crystal & symmetry & case & functional & remark & result \\
\hline
interstitial nitrogen near the interface of SiO2 on Si3N4 & - & interface 1, 3.1 Å into a-Si3N4, charge +1: bonded to 1 N + 2 Si, charge -3: bonded to 3 Si & HISS & one site in one model; a metastable level in HSE06; the same calculation in HSE06 missed its lab check & (-1/-2) charge transition level above the VBM of amorphous Si3N4 4.02 eV; (-2/-3) charge transition level above the VBM of amorphous Si3N4 3.78 eV \\
β-Si3N4(0001) with 6.0 NH2 and 6.0 NH per nm² & - & N atom (in C6H18N3Zr; bonded to 2 H and Zr; accepting an H bond from N) of the adsorbed product of the step N-Zr(NEtMe)3* + NH3 → N-Zr(NH2)(NEtMe)2* + HNEtMe (earlier: Zr(NEtMe)4 binds at N-H and loses NEtMe as HNEtMe), coverage 0.67 per nm² & r²SCAN ΔSCF on r²SCAN+rVV10 geometries & not checked against measurements; the product may have lower forms & N 1s core-level shift with respect to N bound to 3 H atoms in gaseous NH3 -4.41 eV; initial-state N 1s chemical shift referenced to N bonded to 3 H atoms in the free NH3 molecule -1.66 eV; final-state term of ΔBE(N 1s) vs. gas-phase NH3 (reference N bonded to 3 H) -2.75 eV \\
monoclinic HfO2 & - & pair made of hafnium-site indium and hafnium-site indium, defect charge -1, electron spin 1/2, point symmetry ~C1 & DFT-HSE06 & this charge is never the stable one & total net spin on hafnium atoms -0.02 electrons; total net spin on indium atoms -0.01 electrons; total net spin on oxygen atoms 1.02 electrons \\
an O vacancy with 2 N in place of 2 O beside it near the interface of orthorhombic Hf0.5Zr0.5O2(100) on amorphous Al2O3 & - & 0.0 Å into the amorphous Al2O3 from interface 1 & DFT-HSE06 & one site in one model; a metastable level; the defect moves or rebonds away from this site; includes a wider rearrangement of the stack; this method missed its lab check & ε(+1/0) above the valence band of orthorhombic-phase Hf0.5Zr0.5O2 2.74 eV \\
AlN & - & pair made of aluminum-site calcium and aluminum-site gallium, charge 0, spin 1/2, about C1 symmetry, nucleus: Al with 4 N at 1.86 to 1.93 Å, 1.93 Å from the atom with the most spin & DD-PBE0 on HSE06 geometries & - & ²⁷Al quadrupolar coupling constant 9.03 MHz; spin density integrated over the atom's Voronoi cell -0.001 electrons \\
V2N & P-31m & interstitial silver diffusion & HSE06 on r²SCAN geometries & not checked against measurements; a hybrid on so coarse a k-mesh is unreliable in a metal & activation energy for migration within the (001) plane 2.13 eV \\
cubic In2O3 & - & pair made of indium-site tin and the oxygen self-interstitial, charge 0, spin 1/2, on the In site with 6 O at a mean 2.19 Å, about C1 symmetry, nucleus: In with 6 O at 2.11 to 2.22 Å, 2.11 Å from the atom with the most spin & PBEsol on HSE06 geometries & this charge is never the stable one & ¹¹⁵In nuclear quadrupole coupling constant 188 MHz; spin density integrated over the atom's Voronoi cell -0.004 electrons \\
amorphous SiO2 with 4.1 Si-CH3 per nm² & - & one impact of a neutral 25 eV Xe atom, θi = 0°, aimed at a spot 0.1 Å from the highest-lying Si atom, trajectory line 1.28 Å from H lying 1.7 Å above the top and 1.40 Å from C lying 0.8 Å above the top, T = 0 K, depth counted down from the host's highest atom, negative above it & r²SCAN molecular dynamics & the total energy wasn't well conserved; one trajectory, not a mean; a learned potential made the glass & ΔE_pot at 1.3 fs -0.01 eV; ΔE_pot at 11.8 fs 0.05 eV; ΔE_pot at 22.3 fs 0.43 eV; ΔE_pot at 32.8 fs 1.22 eV; ΔE_pot at 44.8 fs 2.62 eV; ΔE_pot at 56.8 fs 6.55 eV \\
OH⁻-induced splitting of the Si–N bond of the water-solvated silicon nitride cluster SiF3-N(SiH3)2 & - & 2 extra explicit H2O, [etchant] = 1 M, associative pathway & LC-ωPBE-D3(BJ)/SMD//B3LYP-D4 & this method missed its lab check; the change with temperature is unreliable; ωB97M-V's Si-N barriers are far below those from measured etch rates & per-bond log10 TST rate (rate in s⁻¹) for 1 M etchant at T = 80 °C 1.7 \\
N2H4* → NH2NH* + H* on Mo(321) precovered with 10.8 F/nm² & - & supercell area of 1.11 nm² & RPBE//rev-vdW-DF2 & any barrier to entering the layer is left out & saddle-point energy with respect to the gaseous reactant 0.61 eV \\
a-InZnO (In:Zn = 2:1) & - & O atom (bonded to 2 In and 2 Zn; 3.12 Å from the defect) at an O vacancy with one H 3.7 Å away (charge -1; as H on metal; the missing O was bonded to 1 In and 2 Zn; the metals nearest to the vacant site are Zn at 1.7 Å, In at 1.8 Å, Zn at 1.8 Å, Zn at 3.0 Å and In at 3.4 Å) & HSE06 on r²SCAN geometries & such values missed their lab check; a learned potential made the glass; it may ionize in a larger cell; metals trap two of the electrons, and in HSE06 such forms are almost never as stable as charge +1 & ¹⁷O quadrupolar coupling constant C_Q -1.85 MHz \\
a-Al3O3N & - & reaction Al-N + H2 → Al-H + H-N of one molecule with one Al-N bond, for cleavage of one typical Al–N bond of length 1.97 Å, Al center bound to 3 O and 2 N, departing N bound to 4 Al, angles at N of 88°, 98° and 124° to the bond & r²SCAN+rVV10 & not checked against measurements; a learned potential made the glass; other bonds change too; the search is unsure in glasses with a metal & E(pre-reaction complex) − E(empty glass) − E(free molecule) 0.95 eV \\
OH-terminated amorphous InGaZnO4 (6.9 OH nm⁻²) & - & surface O atom (bonded to Ga and In, and to Sn of the adsorbate; 0.3 Å below the adsorbate-free surface's top heavy atom) beside the adsorbed product of the step O-Sn(NMe2)3* + H2O → O-Sn(NMe2)2(OH)* + HNMe2 (earlier: Sn(NMe2)4 binds at O-H and loses NMe2 as HNMe2), at a coverage of 0.86/nm² & r²SCAN+rVV10 & one small patch, and a learned potential made the glass; the surface is metastable, as it has a lower form; the product may have lower forms & bond distance R(O–Ga) 1.88 angstrom; bond distance R(O–In) 2.04 angstrom; O–Sn bond length to the adsorbate 2.15 angstrom \\
distorted cubic TaN(100) without adsorbates & - & N atom (bonded to 2 C and Hf, and to Ta of the surface; N-C 1.47 Å, N-Hf 2.12 Å, N-surface Ta 2.35 Å) of intact adsorbed Hf(NMe2)4, at a coverage of 0.65/nm² & r²SCAN ΔSCF on r²SCAN+rVV10 geometries & its lab check passed, but had no case like this; the thin slab distorts; the surface is metastable, as it has a lower form; the slab is probably too thin, so it may be 0.4 eV off & initial-state contribution to the N 1s core-level shift relative to the substrate peak 0.28 eV \\
a bilayer of ZrSSe (S-Zr-Se from the bottom) sliding from AbC AcB to AbC BaC stacking & - & sites lettered from the bottom, anions in capitals & DFT (LDA) & not checked against measurements & peak shear stress τ_max, sliding from the AbC BaC stacking 261 MPa \\
the reaction CN* → C* + N* on Al/Cu-terminated η2-CuAl(001) (axes b < c < a) & - & - & RPBE//rev-vdW-DF2 & not checked against measurements & reaction energy at infinite separation of the adsorbed species 1.09 eV \\